{"compound": "bare Rh(111)", "system": "ordered monolayer of the phosphonic acid C6H6F9O3P (R-PO(OH)2 → RPO3H* + ½ H2, R = 1H,1H,2H,2H-perfluorohexyl), 2.68 molecules per nm², 1 per cell", "method": "rev-vdW-DF2", "remark": "this kind of calculation missed its lab check; such tilts were far too large", "tilt of the tails from the surface normal [degrees]": 55}
{"compound": "hydroxylated m-HfO2(-111) (terminal OH: 2.3 per nm², bridging OH: 2.3 per nm²)", "system": "ordered monolayer of the aminosilane C8H21NSi (O-H* + R-SiMe2(NMe2) → O-SiMe2R* + HNMe2, R = butyl), grafting density 2.29 molecules/nm², 1 per simulation cell", "method": "rev-vdW-DF2", "remark": "this kind of calculation missed its lab check; such tilts were far too large", "tilt of the tails from the surface normal [degrees]": 64}
{"compound": "clean Cu(100) single-crystal surface", "system": "ordered monolayer of the sulfonic acid C10H5F17O3S (R-SO3H → RSO3* + ½ H2, R = 1H,1H,2H,2H-perfluorodecyl), grafting density 3.16 molecules/nm², 1 per simulation cell", "method": "rev-vdW-DF2", "remark": "this kind of calculation missed its lab check; such tilts were far too large", "tilt of the tails from the surface normal [degrees]": 42}
{"compound": "uncovered (110) surface of TiO2 with the rutile structure", "system": "ordered monolayer of the thiol C6H6S (R-SH → RS* + H*, R = phenyl, H* on a surface anion), grafting density 2.61 molecules/nm², 1 per simulation cell", "method": "rev-vdW-DF2", "remark": "this kind of calculation missed its lab check; sensitive to the slab's thickness; such tilts were far too large", "tilt of the tails from the surface normal [degrees]": 54}
{"compound": "bare (110)-oriented NiAl surface", "system": "ordered monolayer of the carboxylic acid C19H38O2 (R-COOH → RCOO* + ½ H2, R = octadecyl), grafting density 4.33 molecules/nm², 1 per simulation cell", "method": "rev-vdW-DF2", "remark": "this kind of calculation missed its lab check; such tilts were far too large", "tilt of the tails from the surface normal [degrees]": 41}
{"compound": "clean Pt(111) single-crystal surface", "system": "ordered monolayer of the carboxylic acid C5H10O2 (R-COOH → RCOO* + ½ H2, R = butyl), grafting density 5 molecules/nm², 1 per simulation cell", "method": "rev-vdW-DF2", "remark": "this kind of calculation missed its lab check; such tilts were far too large", "tilt of the tails from the surface normal [degrees]": 33}
{"compound": "clean Ir(111) single-crystal surface", "system": "ordered monolayer of the alcohol C4H10O (R-OH → RO* + ½ H2, R = butyl), grafting density 3.93 molecules/nm², 1 per simulation cell", "method": "rev-vdW-DF2", "remark": "this kind of calculation missed its lab check; such tilts were far too large", "tilt of the tails from the surface normal [degrees]": 60}
{"compound": "bare Nb(110)", "system": "ordered monolayer of the thiol C10H5F17S (R-SH → RS* + ½ H2, R = 1H,1H,2H,2H-perfluorodecyl), 2.61 molecules per nm², 1 per cell", "method": "rev-vdW-DF2", "remark": "this kind of calculation missed its lab check; such tilts were far too large", "tilt of the tails from the surface normal [degrees]": 47}
{"compound": "clean Mo(110) single-crystal surface", "system": "ordered monolayer of the alcohol C8H18O (R-OH → RO* + ½ H2, R = octyl), grafting density 3.58 molecules/nm², 1 per simulation cell", "method": "rev-vdW-DF2", "remark": "this kind of calculation missed its lab check; such tilts were far too large", "tilt of the tails from the surface normal [degrees]": 52}
{"compound": "clean Ni(111) single-crystal surface", "system": "ordered monolayer of the phosphonic acid C10H6F17O3P (R-PO(OH)2 → RPO3H* + ½ H2, R = 1H,1H,2H,2H-perfluorodecyl), grafting density 3.21 molecules/nm², 1 per simulation cell", "method": "rev-vdW-DF2", "remark": "this kind of calculation missed its lab check; such tilts were far too large", "tilt of the tails from the surface normal [degrees]": 42}